First-principles data

According to r2SCAN, hexagonal Ca3Mg5Ag (P-62m, hexagonal) has a reflectance (λ = 450 nm) of 72 %, a reflectance (λ = 550 nm) of 77 %, a reflectance (λ = 633 nm) of 73 % and a reflectance (λ = 650 nm) of 74 %.
According to r2SCAN, tetragonal Mg4SnSb (P4/mmm, tetragonal) has a reflectance (λ = 450 nm) of 51 %, a reflectance (λ = 550 nm) of 41 %, a reflectance (λ = 633 nm) of 30 % and a reflectance (λ = 650 nm) of 27 %.
According to r2SCAN, hexagonal SrNi3Ge2 (P63/mmc, hexagonal) has a reflectance (λ = 450 nm) of 40 %, a reflectance (λ = 550 nm) of 47 %, a reflectance (λ = 633 nm) of 54 % and a reflectance (λ = 650 nm) of 56 %.
According to r2SCAN, tetragonal ScVSn (P4/nmm, tetragonal) has a reflectance (λ = 450 nm) of 47 %, a reflectance (λ = 550 nm) of 42 %, a reflectance (λ = 633 nm) of 53 % and a reflectance (λ = 650 nm) of 54 %.
According to r2SCAN, tetragonal Ca2MgPd4As3 (P-4m2, tetragonal) has a reflectance (λ = 450 nm) of 36 %, a reflectance (λ = 550 nm) of 48 %, a reflectance (λ = 633 nm) of 50 % and a reflectance (λ = 650 nm) of 51 %.
At the r2SCAN level, tetragonal La2RhPt4Ga3 (P-4m2, tetragonal) shows a reflectance (λ = 450 nm) of 47 %, a reflectance (λ = 550 nm) of 57 %, a reflectance (λ = 633 nm) of 58 % and a reflectance (λ = 650 nm) of 58 %.
At the r2SCAN level, Mn2NbGa (P4/mmm) shows a reflectance (λ = 450 nm) of 50 %, a reflectance (λ = 550 nm) of 47 %, a reflectance (λ = 633 nm) of 50 % and a reflectance (λ = 650 nm) of 50 %.
At the r2SCAN level, monoclinic Y6GaSe3S2 (C2/m, monoclinic) shows a reflectance (λ = 450 nm) of 27 %, a reflectance (λ = 550 nm) of 29 %, a reflectance (λ = 633 nm) of 36 % and a reflectance (λ = 650 nm) of 38 %.
According to r2SCAN, tetragonal VCo6Ga (P4/mmm, tetragonal) has a reflectance (λ = 450 nm) of 58 %, a reflectance (λ = 550 nm) of 65 %, a reflectance (λ = 633 nm) of 66 % and a reflectance (λ = 650 nm) of 65 %.
At the r2SCAN level, orthorhombic MgZrCdTl (Pmmm, orthorhombic) shows a reflectance (λ = 450 nm) of 51 %, a reflectance (λ = 550 nm) of 51 %, a reflectance (λ = 633 nm) of 51 % and a reflectance (λ = 650 nm) of 51 %.
According to r2SCAN, tetragonal CaFeSi (P4/nmm, tetragonal) has a reflectance (λ = 450 nm) of 46 %, a reflectance (λ = 550 nm) of 49 %, a reflectance (λ = 633 nm) of 53 % and a reflectance (λ = 650 nm) of 53 %.
At the r2SCAN level, orthorhombic LaIrGe2 (Immm, orthorhombic) shows a reflectance (λ = 450 nm) of 44 %, a reflectance (λ = 550 nm) of 43 %, a reflectance (λ = 633 nm) of 43 % and a reflectance (λ = 650 nm) of 44 %.
According to r2SCAN+rVV10, tetragonal Sr2RhIrSi2 (P-4m2, tetragonal) has a reflectance (λ = 450 nm) of 33 %, a reflectance (λ = 550 nm) of 42 %, a reflectance (λ = 633 nm) of 48 % and a reflectance (λ = 650 nm) of 50 %.
According to r2SCAN, monoclinic Ag8Al2Sn (C2/m, monoclinic) has a reflectance (λ = 450 nm) of 66 %, a reflectance (λ = 550 nm) of 68 %, a reflectance (λ = 633 nm) of 72 % and a reflectance (λ = 650 nm) of 72 %.
At the r2SCAN level, orthorhombic Ru2PdGa3 (Cmmm, orthorhombic) shows a reflectance (λ = 450 nm) of 48 %, a reflectance (λ = 550 nm) of 49 %, a reflectance (λ = 633 nm) of 50 % and a reflectance (λ = 650 nm) of 50 %.
According to r2SCAN, Sc4MgZn3 (R-3m) has a reflectance (λ = 450 nm) of 53 %, a reflectance (λ = 550 nm) of 50 %, a reflectance (λ = 633 nm) of 51 % and a reflectance (λ = 650 nm) of 51 %.
According to r2SCAN, La2NiGeN (P21/m) has a reflectance (λ = 450 nm) of 36 %, a reflectance (λ = 550 nm) of 39 %, a reflectance (λ = 633 nm) of 38 % and a reflectance (λ = 650 nm) of 38 %.
According to r2SCAN, orthorhombic SrCa5Mg6 (Cmmm, orthorhombic) has a reflectance (λ = 450 nm) of 59 %, a reflectance (λ = 550 nm) of 58 %, a reflectance (λ = 633 nm) of 57 % and a reflectance (λ = 650 nm) of 58 %.
At the r2SCAN level, cubic Ca2PtAg (Fm-3m, cubic) shows a reflectance (λ = 450 nm) of 43 %, a reflectance (λ = 550 nm) of 65 %, a reflectance (λ = 633 nm) of 68 % and a reflectance (λ = 650 nm) of 68 %.
According to r2SCAN, tetragonal WMnCo2 (P4/mmm, tetragonal) has a reflectance (λ = 450 nm) of 57 %, a reflectance (λ = 550 nm) of 54 %, a reflectance (λ = 633 nm) of 50 % and a reflectance (λ = 650 nm) of 50 %.
According to r2SCAN, tetragonal Y3MgNi2 (P4/mmm, tetragonal) has a reflectance (λ = 450 nm) of 44 %, a reflectance (λ = 550 nm) of 47 %, a reflectance (λ = 633 nm) of 48 % and a reflectance (λ = 650 nm) of 48 %.
At the r2SCAN level, cubic Mn2NbSi (Fm-3m, cubic) shows a reflectance (λ = 450 nm) of 53 %, a reflectance (λ = 550 nm) of 49 %, a reflectance (λ = 633 nm) of 46 % and a reflectance (λ = 650 nm) of 46 %.
According to r2SCAN, NbPd2Pt4 (C2/m) has a reflectance (λ = 450 nm) of 66 %, a reflectance (λ = 550 nm) of 65 %, a reflectance (λ = 633 nm) of 64 % and a reflectance (λ = 650 nm) of 64 %.
According to r2SCAN, rhombohedral VNi6 (R-3m, rhombohedral) has a reflectance (λ = 450 nm) of 63 %, a reflectance (λ = 550 nm) of 68 %, a reflectance (λ = 633 nm) of 74 % and a reflectance (λ = 650 nm) of 74 %.
At the r2SCAN level, orthorhombic LaIrGe (Pnma, orthorhombic) shows a reflectance (λ = 450 nm) of 46 %, a reflectance (λ = 550 nm) of 45 %, a reflectance (λ = 633 nm) of 46 % and a reflectance (λ = 650 nm) of 47 %.
At the r2SCAN level, tetragonal Sc2MgAu (P4/mmm, tetragonal) shows a reflectance (λ = 450 nm) of 48 %, a reflectance (λ = 550 nm) of 47 %, a reflectance (λ = 633 nm) of 53 % and a reflectance (λ = 650 nm) of 54 %.
At the r2SCAN level, Fe4Ni5 (I4/mmm) shows a reflectance (λ = 450 nm) of 63 %, a reflectance (λ = 550 nm) of 61 %, a reflectance (λ = 633 nm) of 61 % and a reflectance (λ = 650 nm) of 61 %.
At the r2SCAN level, tetragonal Sr2Rh3PdGa4 (P-4m2, tetragonal) shows a reflectance (λ = 450 nm) of 56 %, a reflectance (λ = 550 nm) of 59 %, a reflectance (λ = 633 nm) of 63 % and a reflectance (λ = 650 nm) of 64 %.
According to r2SCAN, monoclinic NiCuSi (P21/m, monoclinic) has a reflectance (λ = 450 nm) of 50 %, a reflectance (λ = 550 nm) of 57 %, a reflectance (λ = 633 nm) of 62 % and a reflectance (λ = 650 nm) of 63 %.
At the r2SCAN level, BaAu (Pnma) shows a reflectance (λ = 450 nm) of 25 %, a reflectance (λ = 550 nm) of 47 %, a reflectance (λ = 633 nm) of 52 % and a reflectance (λ = 650 nm) of 54 %.
According to r2SCAN, monoclinic MgAu7Ga2Bi2 (C2/m, monoclinic) has a reflectance (λ = 450 nm) of 73 %, a reflectance (λ = 550 nm) of 79 %, a reflectance (λ = 633 nm) of 80 % and a reflectance (λ = 650 nm) of 80 %.
At the r2SCAN level, tetragonal CaScZrIr2 (I-4m2, tetragonal) shows a reflectance (λ = 450 nm) of 43 %, a reflectance (λ = 550 nm) of 48 %, a reflectance (λ = 633 nm) of 48 % and a reflectance (λ = 650 nm) of 49 %.